At the DFT-r2SCAN level, Cu2HgGeTeS3 (No. 8) (remark: may be too low, without LO-TO splitting) shows a highest phonon frequency of 361 cm-1.